Simulation summary

Formula	System	Theory	Remark	Energy of the same dissociation from the separated reactants to its lowest product found, which may be bonded otherwise than in the equation [eV]
hydroxylated hexagonal La2O3(0001), with 10.0 OH per nm²	etch step HBr(g) → Br (on 2 La) + H (on 1 OH) (HBr splitting its H-Br bond, starting over La and O), A_cell = 1.20 nm²	RPBE//r²SCAN+rVV10	not checked against measurements; other bonds change too; the surface has many forms, and lower ones may exist; the surface is metastable, as it has a lower form	-1.55
bare InAs(110)	etch step *AsH + HF(g) → F (on 1 In) + *AsH-H (HF splitting its H-F bond; once the site has reacted with 1 HF), 1.57 nm² cell	RPBE//r²SCAN+rVV10	not checked against measurements; other bonds change too	-0.35